DFT results

Compound & Space group & Functional & Result \\
\hline
CrAu$_{8}$ & I4/mmm & r2SCAN & principal component of the electric field gradient at the chromium site -0.33 ×10²¹ V/m²; EFG asymmetry (Cr) 0.00; absolute value of eQV_zz/h at the chromium nucleus 1.19 MHz; frequency of the uppermost Cr NQR line 0.593 MHz \\
BaIr$_{2}$Sn$_{2}$ & I4/mmm & r2SCAN & principal component of the electric field gradient at the barium site 13.5 ×10²¹ V/m²; EFG asymmetry (Ba) 0.00; absolute value of eQV_zz/h at the barium nucleus 77.1 MHz; frequency of the uppermost Ba NQR line 38.5 MHz; principal component of the electric field gradient at the tin site -5.03 ×10²¹ V/m²; EFG asymmetry (Sn) 0.00 \\
Ba4CaZr5O15 & I-42m & r2SCAN & principal component of the electric field gradient at the calcium site -2.78 ×10²¹ V/m²; EFG asymmetry (Ca) 0.24; absolute value of eQV_zz/h at the calcium nucleus 2.75 MHz; frequency of the uppermost Ca NQR line 0.585 MHz \\
V$_{4}$AlSiC$_{2}$ & P$\bar{6}$m2 & r2SCAN & principal component of the electric field gradient at the carbon site 0.04 ×10²¹ V/m²; EFG asymmetry (C) 0.00 \\